Simulation summary

HSE06 hybrid DFT gives tetragonal Mg2Cd3HgTe6 [P-4m2, no. 115] a calculated largest energy gap near the Fermi level of 1.571 eV and a calculated HOMO-LUMO gap of 1.571 eV.